DFT results

hafnium(IV) silicate (I41/amd), Hf-site La neighboring Si-site P, charge 0, C2v symmetry
functional: HSE06 at r2SCAN's lattice
interatomic distance d_P–O from the defect P, averaged over 4 adjacent O atoms: 1.532 Å